Calculated properties

Si(100)-2×1:H, with a single H on every dimer atom, trimethoxy(propyl)silane adsorbed, 1.18 nm² periodic slab model / r2SCAN+rVV10 (remark: not checked against measurements) / molecular adsorption energy (negative if bound) -0.48 eV
amorphous Si₃N₄ with 4.3×10¹⁴ cm⁻² NH₂ and 4.3×10¹⁴ cm⁻² NH, tetrakis(tert-butoxo)hafnium adsorbed on a full inhibitor layer of acetic acid (bound by AcOH + NH2* → C2H3O2* + NH3; 4.3 per nm²), less one molecule per cell,, 1.16 nm² periodic slab model / ωB97M-V//r2SCAN+rVV10 (remark: not checked against measurements; crowded by its periodic images; one patch of a glass that a learned potential made; the slab has a lower form) / molecular adsorption energy (negative if bound) -1.50 eV